Computed values

RPBE at r²SCAN's lattice predicts that the Hᵢ–P_Te center in cubic TeZn (F4̄3m) (q = 0, C3v) (remark: the defect has a further local mode, which wasn't calculated) has a bond length P-H (at the defect, 64-site cell, one k-point) of 1.438 Å.